DFT results

compound, system, theory, remark, result
interstitial nitrogen in an amorphous HfO₂ stack between TaN(001) electrodes, "2.1 Å from the electrode's outer plane at interface 1, 8.0×10¹³ per cm²", DFT (PBEsol), one site in one model, "number of electrons the electrode gains from the defect, from Bader analysis -0.91; Bader charge on N -1.65 e"
V_O in an Ru(0001)/a-SiO₂/Ru(0001) stack with 1.1 extra O atoms per nm², "2.0 Å from the electrode's outer plane at interface 1, at a site bonded to 1 Ru + 1 Si, 10.5×10¹³ per cm²", HSE06 hybrid DFT, one site in one model; run without spin, "number of electrons the electrode gains from the defect, from Bader analysis 0.56"
Al on Hf's site in a stack of monoclinic HfO₂(010) between W(110) electrodes, "3.0 Å from the electrode's outer plane at interface 1, at a site bonded to 5 O, 9.4×10¹³ per cm²", LAK, one site in one model, "number of electrons the electrode gains from the defect, from Bader analysis -0.52; Bader charge on Al 2.59 e"
"H substituting for O in a stack of amorphous Al₂O₃ sandwiched between Mo(110) electrodes, with 6.2 nm⁻² of excess O", "1.0 Å from the electrode's outer plane at interface 1, at a site bonded to 1 Al + 3 Mo, 8.9×10¹³ per cm²", HSE06 hybrid DFT, one site in one model, "number of electrons the electrode gains from the defect, from Bader analysis 0.67; Bader charge on H -0.48 e"
O vacancy in a stack of orthorhombic Hf0.5Zr0.5O2 between TiN(111) electrodes, "1.4 Å from the electrode's outer plane at interface 2, at a site bonded to 2 Hf + 3 Ti, 6.3×10¹³ per cm²", r2SCAN meta-GGA, one site in one model, "number of electrons the electrode gains from the defect, from Bader analysis 0.71; shortest distance d(Hf–Ti) across the vacancy site 3.02 Å"
H on O's site in a stack of monoclinic HfO₂(010) between Mo(110) electrodes, "1.8 Å from the electrode's outer plane at interface 1, at a site bonded to 2 Hf + 2 Mo, 9.4×10¹³ per cm²", LAK, one site in one model; the defect moves or rebonds away from this site, "number of electrons the electrode gains from the defect, from Bader analysis 0.51; Bader charge on H -0.66 e"
F-for-O substitution in the Ti₃AlC(001)/a-HfO₂/Ti₃AlC(001) stack, "1.8 Å from the electrode's outer plane at interface 1, at a site bonded to 1 Al + 2 Hf, 7.2×10¹³ per cm²", r2SCAN meta-GGA, one site in one model, "number of electrons the electrode gains from the defect, from Bader analysis 0.28; shortest bond length of the F atom, to Al 1.95 Å; Bader charge on F -0.93 e"
Hf site occupied by Al in a stack of amorphous HfO₂ between two TiN(001) contacts with an extra 5.2 O per nm², "3.1 Å from the electrode's outer plane at interface 1, in the amorphous HfO2, at a site bonded to 1 N + 7 O, 8.6×10¹³ per cm²", LAK, one site in one model; the defect moves or rebonds away from this site, "number of electrons the electrode gains from the defect, from Bader analysis -0.28; Bader charge on Al 2.60 e"